Calculated properties

LaScGeN2O2 (P3m1) was studied in r2SCAN meta-GGA (remark: doubtful: the cell is unstable against strain in DFT), where its elastic constant C11 equals 134.0 GPa, its elastic constant C12 equals 87.16 GPa, its elastic constant C13 equals 83.37 GPa, its elastic constant C33 equals 246.4 GPa and its elastic constant C44 equals -6.94 GPa.

V₄Mo₃Mn (P4/mmm) was studied in SevenNet-0 (machine-learned potential), where its elastic constant C11 equals 315.7 GPa, its elastic constant C12 equals 195.5 GPa, its elastic constant C13 equals 197.4 GPa, its elastic constant C33 equals 285.6 GPa and its elastic constant C44 equals -3.76 GPa.